Q: What does rev-vdW-DF2 give for the band of the Si-Cl stretch of Cl bonded to Si (one mode per cell) at the reacting site before the step Cl* + H* → HCl(g) (at neighbouring atoms of two dimers in one row (Si-Cl and Ge-H)) on otherwise clean Si(001)-2×1 (2.4 nm² cell)?
A: The harmonic wavenumber is 497 cm-1.

Task: estimate the r2SCAN+rVV10 result for a shorted capacitor of wurtzite Al0.67Sc0.33N (0001) between Ru(0001) electrodes (8 cation planes thick, ordered alloy with zigzag chains of the rarer cation, hcp Ru strained to fit the film, abrupt single-domain model, with 1/3 N added for each outermost cation at its top interface, polarized toward the top interface) (remark: not checked against measurements; includes any change in the interface's reconstruction).
Answer: ΔE(stoichiometric → N-rich interface), with N taken from N2 at 0 K, uncorrected -1.21 eV per N added

Q: What does rev-vdW-DF2 give for an adlayer of SiF on Si/Ti-terminated Ti5Si3(0001) (1.44 nm² cell) (remark: not checked against measurements; the program warned about an electronic state)?
A: The average formation energy ΔE_form per adsorbed species at 0.7 adsorbates/nm², with gaseous HF, SiH4 and H2 as references is -1.83 eV, the average formation energy ΔE_form per adsorbed species at 4.2 adsorbates/nm², with gaseous HF, SiH4 and H2 as references is -1.99 eV, the average formation energy ΔE_form per adsorbed species at 5.6 adsorbates/nm², with gaseous HF, SiH4 and H2 as references is -1.89 eV, the average formation energy ΔE_form per adsorbed species at 6.3 adsorbates/nm², with gaseous HF, SiH4 and H2 as references is -1.85 eV and the average formation energy ΔE_form per adsorbed species at 8.3 adsorbates/nm², with gaseous HF, SiH4 and H2 as references is -1.63 eV.

Task: estimate the r2SCAN with semicore states result for an In atom (bonded to 6 O at 2.13 to 2.29 Å) in a-InZnO (In:Zn = 5:1) (pristine structure from quench run 5) (remark: such values missed their lab check, which had only other elements; a learned potential made the glass).
Answer: nuclear quadrupole interaction constant C_Q(¹¹⁵In) 133 MHz

Task: estimate the harmonic transition-state theory on optB88-vdW//rev-vdW-DF2 result for the reaction Al(Me-amd)(CH3)* → Al(CH3)* + Me-amd* on Al/Cu-terminated η2-CuAl(001) (axes b < c < a) (Me-amd: N,N'-dimethylacetamidinate) (remark: the same calculation in rev-vdW-DF2 missed its lab check on barriers; the saddle has no imaginary mode on a rigid slab).
Answer: log10 kf(200 °C) in s⁻¹ 2.4, log10 kf(300 °C) in s⁻¹ 4.4, log10 kf(400 °C) in s⁻¹ 5.8 and log10 of the site-normalized backward rate constant in s⁻¹ at unit coverages, 300 °C 7.2

Task: estimate the r2SCAN+rVV10 result for a C atom (in C4H10O3P; bonded to 3 H and C) of reacted BuPO3H2 (split into C4H10O3P (on Hf) and H (on O)) on amorphous HfO2 surface with OH at an areal density of 6.7 nm⁻² (at a coverage of 0.42/nm²) (remark: one small patch, and a learned potential made the glass; other products may be lower).
Answer: bond length d(C-H) 1.09 Å, r(C-C) 1.53 Å and height above the topmost non-hydrogen atom of the adsorbate-free surface 0.5 Å

Q: What does DFT-r2SCAN give for an O atom (bonded to 2 Ga and 1 Zn; 3.21 Å from the defect) at an O vacancy (charge +2; the missing O was bonded to 2 Ga and 1 Zn; nearest metals Ga at 2.1 Å, Zn at 2.1 Å, Ga at 2.5 Å, Zn at 2.8 Å and Ga at 3.1 Å) in a-GaZnO (Ga:Zn = 2:1) (remark: not checked against measurements; a learned potential made the glass; includes a lasting rearrangement of the glass; without the cell's charged background, about 0.2 eV higher per unit of positive charge; with the core hole its sign may differ)?
A: The initial-state oxygen 1s core-electron binding energy minus its mean value in the film without defects is 0.44 eV and the defect-induced initial-state shift in the O 1s binding energy of the same atom is 0.50 eV.

Task: estimate the HSE06 on r2SCAN geometries result for GaAlAs2:Cd (P-4m2, [Cd] = 6.8×10²⁰ cm⁻³, 6.25% of Al sites) (ordered alloy supercell, periodic charge-neutral doping, pristine r2SCAN lattice constants, SOC not included) (remark: this method missed its lab check).
Answer: optical mass for E ∥ c in the rigid-band model of the undoped crystal at matched hole density 0.467 m0 and optical effective mass perpendicular to the c axis of the undoped host in the rigid-band approximation at the same hole concentration 0.471 m0

Task: estimate the r2SCAN-D4//ωB97X-D3(BJ) result for the gas-phase ligand-exchange reaction WO2Cl2 + GeH4 → WH(O)2Cl + GeH3Cl (remark: not checked against measurements).
Answer: enthalpic barrier at 298 K from infinitely separated reactants along the singlet reaction path 117.7 kJ/mol

Q: What does DFT-HSE06 give for the (O_N + V_N) complex in β-Si3N4 (P6_3/m) (on N bonded to 3 Si at 1.73 Å on average and N bonded to 3 Si at 1.74 Å on average, magnetization 1 μB per cell at charge +1 and 0 μB per cell at charge 0) (remark: one charge is never the lowest (negative U); such values missed their lab check)?
A: The relaxation energy in charge state +1, from the equilibrium geometry of charge state 0 is 0.99 eV, the Huang-Rhys parameter for charge state +1, from the relaxed geometry of charge state 0 is 18, the effective harmonic phonon energy of the q = +1 potential energy curve in the +1/0 configuration coordinate diagram is 47 meV, the relaxation energy in charge state 0, from the equilibrium geometry of charge state +1 is 1.10 eV, the Huang-Rhys parameter for charge state 0, from the relaxed geometry of charge state +1 is 19 and the effective harmonic phonon energy of the q = 0 potential energy curve in the +1/0 configuration coordinate diagram is 53 meV.

Q: What does rev-vdW-DF2 give for Si-terminated C49-TiSi2(021) slab with Cl in a subsurface interstitial position (axes a < c < b, 1.2 Cl atoms/nm², most stable site up to 2.37 Å deep) (remark: the real surface would probably be partly covered by its own adatoms; metastable, as a structure with a displaced host atom lies over 1 eV lower)?
A: The smallest of the three chlorine vibration frequencies in the rigid-lattice approximation is 197 cm-1, the intermediate frequency among the three frozen-host vibrational modes of the chlorine atom is 275 cm-1 and the wavenumber ν̃ of the highest of three localised chlorine vibrations in a static lattice is 371 cm-1.

Task: estimate the DFT-r2SCAN result for Ti on Hf's site next to interstitial H in HfZrO4 (Pc) (polar orthorhombic phase, Hf and Zr in alternate (001) planes, charge -3, C1 symmetry, local vibrational mode: the 2nd highest of 3).
Answer: Δω_harm (H→D at the defect) -387.6 cm-1 and harmonic H/D frequency ratio with the defect's H replaced by D 1.394